With PBEsol on HSE06 geometries, we obtain for a Sc_{Al}-V_{N} pair in aluminum nitride (charge +2, spin 1/2, about Cs symmetry, nucleus: Al with 4 N at 1.86 to 1.91 Å, 6.17 Å from the atom with the most spin, mean of 2 alike) a quadrupole coupling constant CQ(²⁷Al) of -3.41 MHz and a spin density integrated over the atom's Voronoi cell of 0.003 electrons.

With r²SCAN on HSE06 geometries, we obtain for Pt on Al's site in alpha-Al2O3 [R-3c] (charge -1, spin 1, about C3 symmetry, nucleus: Al with 6 O at 1.81 to 1.99 Å, 3.59 Å from the atom with the most spin, mean of 3 alike) a quadrupole coupling constant CQ(²⁷Al) of -4.36 MHz and a spin density integrated over the atom's Voronoi cell of 0.002 electrons.